Calculated properties

According to HSE06, CuGa2AlO5 (P-6m2) has a formation enthalpy of -2.0 eV atom⁻¹. According to r2SCAN+rVV10, zirconium(III) chloride (ZrCl3) (P3_112) has a formation enthalpy of -2.1 eV atom⁻¹. In experiments on ZrCl3 (phase not stated), the formation enthalpy is -171 kcal/mol (298 K). According to r2SCAN, TlLuTe2 (R-3m) has a formation enthalpy of -1.2 eV atom⁻¹. At the r2SCAN level, rubidium lead trifluoride (RbPbF3) (Pnma) shows a formation enthalpy of -2.7 eV atom⁻¹.